1. Mo₃Co (Pm3̄n): GGA-PBEsol volume 14 Å³/atom